Simulation summary

PBEsol gives Sn3Se4 in Pbam (with the lattice vectors of Pb3Se4) (remark: without LO-TO splitting) a highest optical phonon frequency at Γ of 191 cm-1. PBEsol predicts that ordered Zn0.5Hg0.5Se in P3m1 (with the lattice vectors of CdHgSe2) (remark: without LO-TO splitting) has a highest optical phonon frequency at Γ of 189 cm-1. PET-MAD-S 1.6 (machine-learned potential) gives InSn2Au in P4/mmm (remark: without LO-TO splitting) a highest optical phonon frequency at Γ of 128 cm-1. PET-OMAD-S (machine-learned potential) predicts that AgPtScMg in F-43m (remark: without LO-TO splitting) has a highest optical phonon frequency at Γ of 271 cm-1. rVV10 gives GaSb3STe5 in R3m (at 2 gigapascals) (remark: without LO-TO splitting) a highest optical phonon frequency at Γ of 205 cm-1. PBEsol predicts that ZnNa2KH5 in Immm (biaxial ε_∥ = -1.5%, (001) plane) (remark: without LO-TO splitting) has a highest optical phonon frequency at Γ of 1362 cm-1. MACE-MPA-0 (machine-learned potential) predicts that CdScRbBr6 in P312 (remark: without LO-TO splitting) has a highest optical phonon frequency at Γ of 236 cm-1. PBEsol predicts that Ni2CuSn in I4/mmm (+2% biaxial strain in the (001) plane, other dimensions held) (remark: without LO-TO splitting) has a highest optical phonon frequency at Γ of 225 cm-1. PBEsol predicts that YFrSe2 in R-3m (remark: without LO-TO splitting) has a highest optical phonon frequency at Γ of 200 cm-1. AM05 gives Sc6O in P-31m (-4.5% axial strain in the [0001] direction) (remark: without LO-TO splitting) a highest optical phonon frequency at Γ of 385 cm-1. r²SCAN gives HfSnK2Se4 in P2/m (strained +2.25% in shear between [100] and [010]) (remark: without LO-TO splitting) a highest optical phonon frequency at Γ of 184 cm-1. PBEsol predicts that dinickel phosphide in Fm-3m (remark: without LO-TO splitting) has a highest optical phonon frequency at Γ of 372 cm-1.